Simulation summary

Cs5GeSb2As in Pnma by HSE06 → computed band gap 0.98 eV
Mg2Ir in I4/mmm by rev-vdW-DF2 → E_f -0.30 eV per atom
Y₂Ge₃ in No. 69 by r2SCAN → computed band gap 0.00 eV
CPN₃ in No. 24 by HSE06 (remark: without LO-TO splitting) → highest-frequency Γ mode without LO–TO splitting 2301 cm-1
O'3-sodium nickel oxide in No. 12, double counting: following, bands: r2scan, kelvin: 600, wavelength: 633 by r2SCAN+DMFT at 600 K with a U on the anions, paramagnetic, at long wavelengths → DMFT refractive index n in the long-wavelength limit 2.19
Ge₂Si in No. 63 by HSE06 → computed smallest direct gap 0.76 eV
ZnBeVBO₆ in No. 5 by G₀W₀@r2SCAN (with r2SCAN's spin-orbit coupling added) → smallest direct bandgap in single-shot GW (G₀W₀) with spin–orbit effects 4.87 eV, computed direct QP gap minus fundamental QP gap (G_0W_0, SOC included) 0.21 eV
HgBe3I4Br4 in Cc by r2SCAN → atomic volume 71.5 Å³/atom
ruthenium tetraphosphide in No. 15, temperature: 300 by r2SCAN → r2SCAN Boltzmann-transport lattice thermal conductivity κl along the best-conducting direction at 300 K 18.03 W/mK, direction-averaged phonon thermal conductivity of the isotopically pure crystal at 300 K from the Boltzmann transport equation with r2SCAN 17.94 W/mK, four-phonon scattering rate of heat-carrying phonons normalized to their total rate at 300 K (Boltzmann equation, r2SCAN functional) 3.1 %, Λ50 at 300 K (phonon BTE, r2SCAN) 98.7 nm, r2SCAN-BTE κl ∥ a at 300 K 18.02 W/mK, κ_lat,b (300 K, BTE, r2SCAN) 17.51 W/mK
AlSiCN in No. 31 by r2SCAN+rVV10 → magnetic moment 0.00 Bohr magnetons per atom
Ta2Zn3Al14Ge in P4/nmm by r2SCAN → E_f -0.07 eV per atom
Sc₃Si₂B₄ in No. 189 by r2SCAN+rVV10 → magnetic moment 0.00 Bohr magnetons per atom
ordered LuI₀.₅Br₂.₅ in No. 160 by r2SCAN → magnetic moment 0.00 Bohr magnetons per atom
Ni₅Cu₄Be₄Ge in No. 123 by r2SCAN → E_f -0.21 eV per atom
Cs₂Ag₂Cu₂TaVTe₈ in No. 4 by r2SCAN+rVV10, from the elastic constants → compressional wave speed in the polycrystal 2.33 km/s, S-wave velocity VS of the polycrystalline aggregate 1.27 km/s, Debye temperature θD calculated from elastic constants 130 K
Li₂Cd₃GeTe₃SeS₂ in No. 1 by r2SCAN+rVV10 → magnetic moment 0.00 Bohr magnetons per atom